First-principles data

## Sb₆S₄Te₅, 2D sheet
HSE06 results
remark: doubtful
electron affinity (EA): 4.21 eV

## CuMoO₄ (110) (#63), 9.6 Å film
HSE06 results
remark: doubtful: it includes the strain energy of another functional's geometry
specific surface energy: 2.39 J m⁻²

## Ti5PtZn2 (I4/mmm), (100) surface, 7.6 Å film
r²SCAN results
E_vac − EF: 4.05 eV

## NiAg₁₁Sn₄ (#25), gold-for-silver substitution (Au_Ag) (site 1 of 7), 1 in 22
HSE06 results
D(E) averaged from about 0.4 eV below to about 0.4 eV above EF: 0.271 states/eV per atom

## TiCuSb (I4/mmm), neutral Cu vacancy, 30-atom cell, from the pure elements
SevenNet-l3i5 (machine-learned potential) results
formation energy E_f: 0.39 eV

## CoCr2Te4 (C2/m), (001) surface, 11.6 Å film
GGA-PBEsol results
total magnetic moment per atom: 1.01 Bohr magnetons per atom

## CaMnCl₆ (#5), 2D sheet, 2 layers
HSE06 results
largest local spin magnetic moment μ_spin: 3.307 μ_B

## Zr4SiC2 (Cmcm), P substituting for C, 1 in 8
GGA-PBEsol results
remark: doubtful: it relaxed to a cell whose proportions differ from the given one's by over 8%
substitutional energy: -0.65 eV

## TlMnAlF₆ (#149), neutral hydrogen interstitial (Hᵢ), 27-atom cell, from the pure elements
HSE06 results
remark: doubtful: it includes the strain energy of another functional's geometry
formation energy E_f: 2.10 eV

## W₇Ni₆ (10-11) (#166), 12.2 Å film
PET-OMat-S (machine-learned potential) results
specific surface energy: 2.99 J m⁻²

## Ca₂Ag₃Ga₄Al (#115), neutral oxygen interstitial (Oᵢ), 30-atom cell
vdW-DF-C09 results
D(E) averaged from about 0.4 eV below to about 0.4 eV above EF: 0.411 states/eV per atom

## Cu₃Sn (11-20) (#194), 13.7 Å film
HSE06 results
remark: doubtful: it includes the strain energy of another functional's geometry
specific surface energy: 1.14 J m⁻²

## ScNiAl (10-10) (#189), 5.9 Å film
GGA-PBEsol results
D(E) averaged from about 0.2 eV below to about 0.2 eV above EF: 0.894 states/eV per atom

## SrPtGa (#187)
PET-OMAD-S (machine-learned potential) results
frequency of the lowest Γ-point optical mode (negative values denote imaginary frequencies): 76.95 cm-1

## ScCr₂Te₄ (#12)
GGA-PBEsol results
frequency of the lowest Γ-point optical mode (negative values denote imaginary frequencies): 73.19 cm-1

## AuCuSn₂ (#148)
GGA-PBEsol results
K0: 92 GPa

## Zr2CoZn (P4/mmm)
GGA-PBEsol results
D(E) averaged from about 0.4 eV below to about 0.4 eV above EF: 0.766 states/eV per atom
largest local spin magnetic moment μ_spin: 0.902 μ_B

## TaGe2 (P6222)
LDA results
D(E) averaged from about 0.2 eV below to about 0.2 eV above EF: 0.366 states/eV per atom

## Ta2Pd (Fmmm), Mo substituting for Ta, 1 in 18
r²SCAN results
D(E) averaged from about 0.4 eV below to about 0.4 eV above EF: 0.704 states/eV per atom

## Sb₂S₃ (#14), silicon-for-antimony substitution (Si_Sb) (site 1 of 2), 1 in 16
rVV10 results
total spin moment ms of the cell: 1 μ_B
largest local spin magnetic moment μ_spin: 0.222 μ_B

## V₂MoMn (#123), rhenium-for-manganese substitution (Re_Mn), 1 in 8
r2SCAN+rVV10 results
D(E) averaged from about 0.4 eV below to about 0.4 eV above EF: 0.568 states/eV per atom

## orthorhombic CoSe2 (Pnnm), (010) surface, 8.6 Å film
r²SCAN results
specific surface energy: 0.45 J m⁻²

## HfIn2 (I41/amd)
GGA-PBEsol results
remark: without LO-TO splitting
highest Γ-point phonon frequency: 171 cm-1

## AuCuNi3Sn2 (Cm), (010) surface, 5.9 Å film
GGA-PBEsol results
E_vac − EF: 4.61 eV

## RuPS (P21/c), (001) surface, 10.8 Å film
MVS results
electron affinity (EA): 5.00 eV

## TiTa₂Se₄ (#12)
HISS results
total magnetic moment per atom: 0.21 Bohr magnetons per atom

## AlBrI₂ (#8), neutral vacant aluminum site (Va_Al), 36-atom cell
HSE06+D3(BJ) results
calculated widest DOS gap near the Fermi level EF: 2.104 eV
largest local spin magnetic moment μ_spin: 0.176 μ_B

## C40 NbGe₂ (0001), 13.5 Å film
HSE12 results
D(E) averaged from about 0.2 eV below to about 0.2 eV above EF: 0.519 states/eV per atom

## SrCuMnTe3 (P21/m), (010) surface, 4.1 Å film
PBEsol+SOC results
remark: doubtful: it includes the strain energy of another functional's geometry
specific surface energy: 0.31 J m⁻²

## UPd₂Ge₂ (100) (#139), 8.2 Å film
LDA results
remark: not the ground state; doubtful: it includes the strain energy of another functional's geometry
specific surface energy: 1.79 J m⁻²

## Ta₂Nb₃Au (#65)
optB88-vdW results
remark: doubtful: it includes the strain energy of another functional's geometry
enthalpy of mixing ΔH_mix from the Cmmm end members Nb₅Au and Ta₅Au: 19.26 meV/atom

## In4GaP5 (I-4), (100) surface, 18.3 Å film
GGA-PBEsol results
electron affinity (EA): 3.76 eV